First-principles data

[PBEsol] AlW2N3 (space group Immm), at 16 GPa: volume = 9 Å³/atom
[PBEsol] Ca2AuN (space group Fm-3m), at 7.5 GPa: calculated band gap = 0.2 eV
[PBEsol] In2GaP3 (space group Imm2), -2.4% uniaxial strain along [001]: volume = 23 Å³/atom
[PET-OMat-S (machine-learned potential)] IrSTe (space group Cm): lowest optical phonon at the zone centre (negative if imaginary) = 65.53 cm⁻¹
[PBEsol] SnVS4, two-dimensional crystal, +2% uniaxial strain in its plane, at right angles to a shortest lattice vector, other dimensions held: net moment = 0.1 μB/atom
[LDA] ZnPdMg2 (space group P4/mmm), -2% uniaxial strain along [110]: calculated band gap = 0.0 eV
[LDA] Co5Fe2 (space group I4/mmm) (remark: doubtful): density of states within about 0.2 eV of the Fermi level = 1.543 states/eV per atom, spin polarisation near the Fermi level = -12.60 %, largest spin moment on one atom = 1.362 μB
[PBEsol] PdTiSi2 (space group Pmc21), +0.5% biaxial strain in the (100) plane: volume = 15 Å³/atom
[PBE] GaAgSeTe (space group Cc): mean electron mass = 0.05 m_e
[PBEsol] La2Ni8GaCu (space group P-6m2): energy of formation = -0.3 eV/atom
[LDA] NbTiBa2O6 (space group P4/mmm), -1% biaxial strain in the (001) plane: volume = 13 Å³/atom
[SevenNet-0 (machine-learned potential)] Pb2ZrSnO6 (space group I4/m): lowest optical phonon at the zone centre (negative if imaginary) = -84.02 cm⁻¹